DFT results

We ran DFT (r2SCAN) on Mg₆SeTe₅ (No. 146) and found that its cell volume per atom is 32 Å³/atom.